ωB97M-V//r2SCAN+rVV10 run on clean InAs(110), reaction Zn(CH3)2(g) → ZnCH3* + CH3* (dissociative adsorption; ZnCH3 goes to the As atom and CH3 to the In atom) at two bonded surface atoms (bare In and bare As), 1.57 nm² cell (remark: r2SCAN+rVV10 missed its lab check on barriers) finished: activation energy from the adsorbed state = 0.50 eV, ΔETS with reactants at infinite separation as reference = -0.36 eV, reverse barrier = 0.81 eV, max(Ej − Ei) over all states i and later states j of the reaction path = 0.50 eV
rev-vdW-DF2 run on atomic O on the Sc-terminated ScSi(010) surface, axes c < a < b, 1.7 O atoms/nm², most stable site finished: largest atomic displacement in the host lattice = 0.47 Å, lattice distortion energy of the host = 1.15 eV
hybrid DFT (HSE06) run on HfSiO4 (#141), Bi substituting for Hf, charge 0, spin 1/2, about D2d symmetry, nucleus: Bi with 8 O at 2.21 to 2.35 Å, part of the defect and with the most spin (remark: the isotropic part lacks core polarization) finished: A_iso(²⁰⁹Bi) = 35534 MHz, b for ²⁰⁹Bi (A∥ = a + 2b) = 7.98 MHz
HSE06 on r2SCAN geometries run on amorphous In-Ga-Zn oxide (In:Ga:Zn = 2:1:3), O atom (bonded to 1 Ga and 2 Zn at 1.80 to 1.92 Å), defect-free, quenched sample 7 (remark: such values missed their lab check; a learned potential made the glass) finished: nuclear quadrupole coupling constant C_Q of ¹⁷O = 5.37 MHz
DFT (r2SCAN) run on non-crystalline In-Ga oxide of metal composition In:Ga = 1:5, Ga atom (bonded to 5 O at 1.85 to 2.32 Å), defect-free, quenched sample 5 (remark: such values missed their lab check; a learned potential made the glass) finished: ⁷¹Ga quadrupole coupling constant (C_Q) = -29.3 MHz, EFG asymmetry parameter η = 0.21
hybrid DFT (HSE06) run on C interstitial near the nitrided SiO2/4H-SiC interface on the polar faces, 5.6 Å into the amorphous SiO2 from interface 2, the C face, (000-1), of 4H-SiC against nitrided SiO2, bonded to 2 O + 1 Si at charge +2, bonded to 1 O + 2 Si at charge -2 (remark: one site in one model; this method missed its lab check) finished: isotropic hyperfine constant a_iso for C-13 on the atom carrying the most spin, charge state +1 = 170.4 MHz
rev-vdW-DF2//r2SCAN+rVV10 run on SiH2Cl2 adsorbed on GaN(0001) with 3/4 of the surface Ga atoms capped by H, coverage 0.95 per nm², reacted: split into SiH2Cl (on Ga and H) and Cl (on Ga), 1 Si-Cl bond opened (remark: not checked against measurements; the slab has an unscreened polarization field; other products may be lower) finished: energy change on reactive adsorption of the gas-phase molecule (negative if exothermic) = -1.04 eV
DFT (r2SCAN) run on cubic Sc2O3 (Ia-3), Ca migration by the interstitial mechanism, path: the lowest for long-range travel, charge +2 (remark: a rival form or path lies close; not checked against measurements) finished: migration barrier at a hydrostatic volumetric strain of -1.5% = 2.347 eV, migration barrier at a hydrostatic volumetric strain of +1.5% = 2.157 eV, diffusion barrier with -2% equibiaxial strain applied in the (001) plane (most favourable orientation) = 2.253 eV, diffusion barrier with +2% equibiaxial strain applied in the (001) plane (most favourable orientation) = 1.860 eV, migration energy at -1% strain under uniaxial stress along [110], most favorable orientation = 2.172 eV, migration energy at +1% strain under uniaxial stress along [110], most favorable orientation = 2.110 eV